monoclinic ZnInF$_{5}$ (C2/c), F-site O (site 1 of 3), sublattice concentration 1/20 by GAM -> total magnetic moment per cell 0.999 μB, maximum site-projected spin moment 0.784 μB
WCoGe (Pnma) by r2SCAN meta-GGA -> E$_{f}$ 0.1 eV per atom
monoclinic Mg$_{2}$Hg$_{2}$ZnS$_{5}$ (Cm), S-site Te (next to 2 Hg, 1 Mg and 1 Zn), sublattice concentration 1/15 by DFT-LDA -> calculated maximum bandgap in the neighbourhood of the Fermi energy 0.777 eV, calculated E$_{gap}$ (HOMO-LUMO) 0.777 eV
orthorhombic CaAg$_{2}$SiSe$_{4}$ (I222), (100) facet, slab thickness = 3.5 Å by rev-vdW-DF2 -> calculated minimum vertical band gap 1.917 eV
cubic Ti$_{3}$GaC (Pm$\bar{3}$m) by r2SCAN+SOC -> density of electronic states g(E) within roughly 0.4 eV on either side of the Fermi level 0.629 states/eV per atom
rhombohedral Mg$_{3}$Ni$_{2}$In$_{2}$ (R$\bar{3}$m), neutral In vacancy defect, 28-atom cell, μ$_{i}$ = μ$_{i}$(pure element) by r2SCAN meta-GGA -> defect formation energy 2.0 eV
monoclinic LaY$_{2}$In$_{3}$Se$_{6}$ (C2/m) by PET-OMAD-S (machine-learned potential) -> mean atomic volume 28 Å³ per atom
YTaAl (P4/nmm), (100) surface, 6.1 Å film by r2SCAN meta-GGA -> vacuum work function 3.4 eV
scheelite europium(III) vanadate, (001) facet, slab thickness = 11.3 Å by r2SCAN meta-GGA -> calculated bandgap 0.3 eV
Cd3Se2Te (Imm2), (100) surface, 13.2 Å film by HSE06 hybrid DFT -> valence band maximum below the vacuum level 6.1 eV
orthorhombic Zr$_{5}$CN$_{4}$ (Immm) by PET-OMAD-S (machine-learned potential) -> isotropic shear modulus μ (Hill approximation) 138.6 GPa, modulus of elasticity (Hill average) 346.9 GPa, VRH Poisson's ratio 0.251, longitudinal sound velocity v$_{l}$ (polycrystalline) 7.574 km/s, polycrystalline transverse sound velocity 4.367 km/s, θ$_{D}$ from the mean sound velocity 631.0 K
Ag2AuGaF6 (C2/m), (010) surface, 8.5 Å film by HSE06 hybrid DFT -> avg. NN distance r$_{NN}$ 1.990 Å, z$_{max}$ − z$_{min}$ of the slab's atomic positions 7.081 Å, minimum nearest-neighbour distance 1.860 Å
trigonal HfNb$_{2}$VN$_{4}$ (P3m1), (11$\bar{2}$0) facet, slab thickness = 4.4 Å by HSE06 hybrid DFT -> vacuum work function 3.9 eV
defect chalcopyrite zinc aluminum telluride by HSE06 hybrid DFT -> calculated maximum bandgap in the neighbourhood of the Fermi energy 2.547 eV, calculated E$_{gap}$ (HOMO-LUMO) 2.547 eV
cubic Ni$_{3}$Bi$_{2}$Se$_{2}$ (I2$_{1}$3), Se-site S, sublattice concentration 1/8 by HSE06 hybrid DFT (remark: doubtful: it includes the strain energy of another functional's geometry) -> ΔE$_{sub}$ -0.2 eV
Yb9Si13Ge2 (Cm), middle pair by r2SCAN meta-GGA -> minimum Ge–Ge separation 3.777 Å